Computed values

AuAsTe (space group Cm), (010) surface, 4.0 Å film / LDA / density of states within about 0.2 eV of the Fermi level: 0.465 states/eV per atom
barium manganese oxide BaMnO3 (space group R3m), neutral O vacancy (site 1 of 3), 30 atoms per supercell / r²SCAN / mean outward shift of the defect site's first shell of neighbours: 0.108 Å / largest shift of a host atom: 0.211 Å